DFT results

compound; symmetry; case; functional; mean-field Curie temperature by the fit to orders [K]; Curie-Weiss temperature by the fit to orders [K]; magnon bandwidth by the fit to orders [meV]; spin-wave stiffness by the fit to orders [meV Å²]; lab value
VOF; P4_12_12, #92; transition: Curie; r²SCAN+U fit to orders; 225; 225; 98; 102; VOF (rutile, P42/mnm): Curie-Weiss temperature = -10 K
Fe3GaO6; P3, #143; transition: Curie; r²SCAN fit to orders; 1390; -1294; 168; 2152; -